## Al3La2O9Y (space group P-3m1), +1.6% [11-20] uniaxial strain
r2SCAN meta-GGA results
lattice parameter a: 5.316 Å
c lattice constant: 6.478 Å
volumetric mass density: 6.136 g cm⁻³
average nearest-neighbour interatomic distance: 2.027 Å
shortest O–X distance (X in the first shell): 1.866 Å
longest O–neighbour distance in the first coordination sphere: 1.893 Å

## AlGaIn2O6 (space group R3), (0001) in-plane biaxial strain of +0.8%
DFT (PBEsol) results
lattice parameter a: 5.274 Å
c lattice constant: 13.66 Å
volumetric mass density: 6.396 g cm⁻³
average nearest-neighbour interatomic distance: 1.983 Å
shortest Ga–X distance (X in the first shell): 1.981 Å
longest Ga–neighbour distance in the first coordination sphere: 2.096 Å

## In5GaP6 (space group Pm), -4.5% uniaxial strain along [010]
DFT-LDA results
lattice parameter a: 7.170 Å
b-axis lattice constant: 3.888 Å
c lattice constant: 10.07 Å
volumetric mass density: 4.910 g cm⁻³
average nearest-neighbour interatomic distance: 2.446 Å
shortest P–X distance (X in the first shell): 2.348 Å

## Co2Na8O9Tl6 (space group P-3)
PBE+U results
lattice parameter a: 6.642 Å
c lattice constant: 12.39 Å

## HfSTe (space group P3m1), -1% [11-20] uniaxial strain
PBE+D3(BJ) results
lattice parameter a: 3.730 Å
c lattice constant: 6.254 Å
volumetric mass density: 7.497 g cm⁻³
average nearest-neighbour interatomic distance: 2.642 Å
shortest S–X distance (X in the first shell): 2.525 Å
longest S–neighbour distance in the first coordination sphere: 2.530 Å

## yttrium niobate (space group P-4m2)
DFT (PBEsol) results
lattice parameter a: 3.556 Å
c lattice constant: 5.349 Å
volumetric mass density: 6.034 g cm⁻³
average nearest-neighbour interatomic distance: 2.089 Å
expt.: YNbO4 (β-fergusonite, C2/c): density 5.57 g/cm³ (calculated from cell)

## F6HgV (space group P42/mcm)
PBE+U results
lattice parameter a: 4.921 Å
c lattice constant: 8.809 Å

## AgBaCuO5Y (space group P4mm), (001) in-plane biaxial strain of +1%
DFT (PBE) results
lattice parameter a: 4.015 Å
c lattice constant: 7.868 Å
volumetric mass density: 6.255 g cm⁻³
average nearest-neighbour interatomic distance: 2.169 Å
shortest Y–X distance (X in the first shell): 2.438 Å
longest Y–neighbour distance in the first coordination sphere: 2.441 Å

## CoCuNi (space group P3m1)
DFT (PBEsol) results
lattice parameter a: 2.462 Å
c lattice constant: 6.100 Å
volumetric mass density: 9.394 g cm⁻³
average nearest-neighbour interatomic distance: 2.434 Å

## Al7Ni (space group P-6m2), (0001) in-plane biaxial strain of +0.75%
DFT (PBEsol) results
lattice parameter a: 2.851 Å
c lattice constant: 17.52 Å
volumetric mass density: 3.334 g cm⁻³
average nearest-neighbour interatomic distance: 2.691 Å
shortest Al–X distance (X in the first shell): 2.444 Å
longest Al–neighbour distance in the first coordination sphere: 2.852 Å

## B2 CoFe (space group Pm-3m)
DFT (PBEsol) results
lattice parameter a: 2.810 Å
volumetric mass density: 8.590 g cm⁻³
average nearest-neighbour interatomic distance: 2.433 Å
shortest Co–X distance (X in the first shell): 2.433 Å
longest Co–neighbour distance in the first coordination sphere: 2.433 Å
expt.: a = 2.857 Å (CsCl type), density 8.23 g/cm³ (wairauite, calculated from X-ray cell)

## BIn5N4P2 (space group P3m1), (0001) in-plane biaxial strain of -2%
DFT (PBEsol) results
lattice parameter a: 3.475 Å
c lattice constant: 18.24 Å
volumetric mass density: 6.120 g cm⁻³
average nearest-neighbour interatomic distance: 2.062 Å
shortest N–X distance (X in the first shell): 1.545 Å
longest N–neighbour distance in the first coordination sphere: 2.164 Å

## Hf3N8Si3 (space group C2)
r2SCAN meta-GGA results
lattice parameter a: 9.278 Å
b-axis lattice constant: 7.335 Å
c lattice constant: 6.596 Å
volumetric mass density: 7.485 g cm⁻³
average nearest-neighbour interatomic distance: 1.793 Å
cell angle beta (conventional cell): 133.7 degrees

## AlN5Sc4 (space group C2/m), (010) in-plane biaxial strain of +3%
DFT (PBE) results
lattice parameter a: 10.71 Å
b-axis lattice constant: 3.101 Å
c lattice constant: 7.923 Å
volumetric mass density: 3.998 g cm⁻³
average nearest-neighbour interatomic distance: 2.207 Å
shortest Al–X distance (X in the first shell): 2.157 Å

## Ag2Ba2BiP (space group P-6m2), (11-20) in-plane biaxial strain of +0.75%
DFT (PBEsol) results
lattice parameter a: 4.728 Å
c lattice constant: 9.022 Å
volumetric mass density: 6.988 g cm⁻³
average nearest-neighbour interatomic distance: 2.953 Å
shortest Ba–X distance (X in the first shell): 3.434 Å
longest Ba–neighbour distance in the first coordination sphere: 3.659 Å

## InN4Sc2Y (space group Pmm2), (001) in-plane biaxial strain of +2%
DFT (PBEsol) results
lattice parameter a: 3.335 Å
b-axis lattice constant: 4.720 Å
c lattice constant: 6.458 Å
volumetric mass density: 5.711 g cm⁻³
average nearest-neighbour interatomic distance: 2.282 Å
shortest Y–X distance (X in the first shell): 2.363 Å

## MoS2Se4Sn2 (space group P-3m1), under an applied pressure of 1.5 GPa
rev-vdW-DF2 results
lattice parameter a: 3.629 Å
c lattice constant: 17.48 Å
volumetric mass density: 5.941 g cm⁻³
average nearest-neighbour interatomic distance: 2.608 Å
shortest Sn–X distance (X in the first shell): 2.583 Å
longest Sn–neighbour distance in the first coordination sphere: 2.676 Å

## Sc2GaAlO6 (space group P-6m2), at 16 GPa
DFT-LDA results
lattice parameter a: 3.165 Å
c lattice constant: 11.23 Å
volumetric mass density: 4.814 g cm⁻³
average nearest-neighbour interatomic distance: 1.880 Å

## Fe3O6Ti (space group R3)
DFT (PBE) results
lattice parameter a: 5.062 Å
c lattice constant: 14.02 Å
volumetric mass density: 4.985 g cm⁻³
average nearest-neighbour interatomic distance: 1.935 Å
shortest Fe–X distance (X in the first shell): 1.942 Å
longest Fe–neighbour distance in the first coordination sphere: 2.178 Å

## WC-type molybdenum mononitride, +1% [1-100] uniaxial strain
DFT (PBEsol) results
lattice parameter a: 2.866 Å
c lattice constant: 2.820 Å
volumetric mass density: 9.156 g cm⁻³
average nearest-neighbour interatomic distance: 2.167 Å
shortest Mo–X distance (X in the first shell): 2.167 Å
longest Mo–neighbour distance in the first coordination sphere: 2.176 Å
expt.: unstrained MoN (Bh, P-6m2): a = 2.87, c = 2.81 Å; unstrained MoN (hexagonal): density 9.18 g/cm³ (theoretical (full) density)

## Hf3S10Zr2 (space group C2/m), -1% [010] uniaxial strain
PBE+D3(BJ) results
lattice parameter a: 31.34 Å
b-axis lattice constant: 3.578 Å
c lattice constant: 5.748 Å
volumetric mass density: 5.352 g cm⁻³
average nearest-neighbour interatomic distance: 2.535 Å
shortest Zr–X distance (X in the first shell): 2.549 Å

## AlAs2In3P2 (space group Pmm2), (001) in-plane biaxial strain of -3%
DFT (PBE) results
lattice parameter a: 4.072 Å
b-axis lattice constant: 4.087 Å
c lattice constant: 12.29 Å
volumetric mass density: 4.736 g cm⁻³
average nearest-neighbour interatomic distance: 2.520 Å
shortest In–X distance (X in the first shell): 2.556 Å

## AgAs2CaCo (space group I-4m2)
DFT (PBEsol) results
remark: not the ground state
lattice parameter a: 4.138 Å
c lattice constant: 10.58 Å
volumetric mass density: 6.539 g cm⁻³
average nearest-neighbour interatomic distance: 2.624 Å
shortest As–X distance (X in the first shell): 2.481 Å
longest As–neighbour distance in the first coordination sphere: 2.550 Å

## AlInN5Sc3 (space group I4mm)
DFT (PBEsol) results
lattice parameter a: 3.150 Å
c lattice constant: 22.23 Å
volumetric mass density: 5.220 g cm⁻³
average nearest-neighbour interatomic distance: 2.130 Å
shortest N–X distance (X in the first shell): 2.021 Å
longest N–neighbour distance in the first coordination sphere: 2.424 Å